Within PBEsol+U, CuInSe2 (P63/mmc) is found to have an elastic constant C11 of 60.25 GPa, an elastic constant C12 of 32.51 GPa, an elastic constant C13 of 42.84 GPa, an elastic constant C33 of 182.8 GPa and an elastic constant C44 of -1.92 GPa. Within PBE+D4, Cu2Se (Fm-3m) (on the lattice of Cu2S) is found to have an elastic constant C11 of 181.0 GPa, an elastic constant C12 of 183.1 GPa and an elastic constant C44 of 8.72 GPa. PbHgTe2 (R-3m) was studied in PET-OMat-S (machine-learned potential), where its elastic constant C11 equals 49.61 GPa, its elastic constant C12 equals 36.21 GPa, its elastic constant C13 equals 31.44 GPa, its elastic constant C33 equals 51.12 GPa and its elastic constant C44 equals 2.68 GPa. SnO2 (P42/nmc) (on the lattice of ZrO2) was studied in r²SCAN, where its elastic constant C11 equals 283.2 GPa, its elastic constant C12 equals 266.6 GPa, its elastic constant C13 equals 67.99 GPa, its elastic constant C33 equals 282.1 GPa and its elastic constant C44 equals -31.65 GPa. Within SevenNet-0 (machine-learned potential), ordered K0.5Li0.5Ta0.5Nb0.5O3 (R3) is found to have an elastic constant C11 of 110.8 GPa, an elastic constant C12 of 64.40 GPa, an elastic constant C13 of 40.03 GPa, an elastic constant C33 of 189.0 GPa and an elastic constant C44 of -144.6 GPa. Co2PtGe (Fm-3m) was studied in SevenNet-l3i5 (machine-learned potential), where its elastic constant C11 equals 246.6 GPa, its elastic constant C12 equals 274.0 GPa and its elastic constant C44 equals 76.70 GPa. CsCl-type LiAg was studied in CHGNet 0.3.0 (machine-learned potential), where its elastic constant C11 equals 34.76 GPa, its elastic constant C12 equals 38.72 GPa and its elastic constant C44 equals 24.61 GPa. BAlAsBi (P3m1) was studied in LDA (remark: doubtful: the cell is unstable against strain in DFT), where its elastic constant C11 equals 153.0 GPa, its elastic constant C12 equals 60.40 GPa, its elastic constant C13 equals 34.10 GPa, its elastic constant C33 equals 121.0 GPa and its elastic constant C44 equals -26.31 GPa. AuGaSi (F-43m) was studied in PET-OMat-S (machine-learned potential), where its elastic constant C11 equals 66.25 GPa, its elastic constant C12 equals 69.79 GPa and its elastic constant C44 equals -30.60 GPa. Fe3Co2Ni (P-3m1) was studied in SevenNet-0 (machine-learned potential), where its elastic constant C11 equals 163.6 GPa, its elastic constant C12 equals 79.67 GPa, its elastic constant C13 equals 50.52 GPa, its elastic constant C33 equals 207.0 GPa and its elastic constant C44 equals 18.54 GPa. PbSi7C4Ge4 (P3m1) was studied in PET-OMAD-S (machine-learned potential), where its elastic constant C11 equals 115.7 GPa, its elastic constant C12 equals 43.84 GPa, its elastic constant C13 equals 83.92 GPa, its elastic constant C33 equals 176.6 GPa and its elastic constant C44 equals -24.82 GPa. Within MACE-MPA-0 (machine-learned potential), Y3Ga2N5 (R-3m) is found to have an elastic constant C11 of 251.6 GPa, an elastic constant C12 of 125.3 GPa, an elastic constant C13 of 85.94 GPa, an elastic constant C33 of 332.3 GPa and an elastic constant C44 of 41.47 GPa. Pd3CoSe2Te2 (P3m1) was studied in MACE-MPA-0 (machine-learned potential), where its elastic constant C11 equals 118.3 GPa, its elastic constant C12 equals 93.45 GPa, its elastic constant C13 equals 77.46 GPa, its elastic constant C33 equals 129.5 GPa and its elastic constant C44 equals -1.24 GPa. Within PBEsol, PbHgS2 (R-3m) (remark: doubtful: the cell is unstable against strain in DFT) is found to have an elastic constant C11 of 88.68 GPa, an elastic constant C12 of 68.45 GPa, an elastic constant C13 of 55.62 GPa, an elastic constant C33 of 90.35 GPa and an elastic constant C44 of 6.68 GPa. Within PET-OMAD-S (machine-learned potential), PdCuAl2 (P-3m1) is found to have an elastic constant C11 of 82.99 GPa, an elastic constant C12 of 124.1 GPa, an elastic constant C13 of 93.53 GPa, an elastic constant C33 of 184.9 GPa and an elastic constant C44 of 59.11 GPa. Within PET-OMAD-S (machine-learned potential), LiAg2CuSe2 (P-6m2) is found to have an elastic constant C11 of 86.94 GPa, an elastic constant C12 of 90.69 GPa, an elastic constant C13 of 65.90 GPa, an elastic constant C33 of 70.27 GPa and an elastic constant C44 of -0.59 GPa. MnGa2SnO6 (P-6m2) was studied in PET-OMat-S (machine-learned potential), where its elastic constant C11 equals 102.8 GPa, its elastic constant C12 equals 276.2 GPa, its elastic constant C13 equals 84.59 GPa, its elastic constant C33 equals 190.9 GPa and its elastic constant C44 equals 49.07 GPa. Hf2SnTiO8 (I-42m) was studied in MACE-MPA-0+D3(BJ) (machine-learned potential), where its elastic constant C11 equals 421.3 GPa, its elastic constant C12 equals 142.8 GPa, its elastic constant C13 equals 101.1 GPa, its elastic constant C33 equals 312.9 GPa and its elastic constant C44 equals 14.99 GPa. Within PET-OMAD-S (machine-learned potential), Re2Pb (I4/mmm) (remark: doubtful: the cell is unstable against strain in DFT) is found to have an elastic constant C11 of 296.2 GPa, an elastic constant C12 of 112.5 GPa, an elastic constant C13 of 87.91 GPa, an elastic constant C33 of 171.6 GPa and an elastic constant C44 of -22.30 GPa. SnTi4C3Ge2 (P3m1) was studied in PET-MAD-S 1.6 (machine-learned potential), where its elastic constant C11 equals 129.3 GPa, its elastic constant C12 equals 88.87 GPa, its elastic constant C13 equals 93.64 GPa, its elastic constant C33 equals 210.2 GPa and its elastic constant C44 equals -140.3 GPa. Within PBE, B2 TiPd (Pm-3m) (remark: doubtful: the cell is unstable against strain in DFT) is found to have an elastic constant C11 of 142.3 GPa, an elastic constant C12 of 163.4 GPa and an elastic constant C44 of 45.95 GPa. Within MACE-MPA-0 (machine-learned potential), Au2NiSn (F-43m) is found to have an elastic constant C11 of 114.0 GPa, an elastic constant C12 of 126.0 GPa and an elastic constant C44 of 21.25 GPa. Within PET-OMat-S (machine-learned potential), AgInSSe (R3m) is found to have an elastic constant C11 of 103.9 GPa, an elastic constant C12 of 47.60 GPa, an elastic constant C13 of 44.49 GPa, an elastic constant C33 of 88.33 GPa and an elastic constant C44 of -1.58 GPa. Within MACE-MPA-0 (machine-learned potential), Sr3SiSe (P3m1) is found to have an elastic constant C11 of 42.25 GPa, an elastic constant C12 of 30.50 GPa, an elastic constant C13 of 6.33 GPa, an elastic constant C33 of 24.97 GPa and an elastic constant C44 of -23.43 GPa.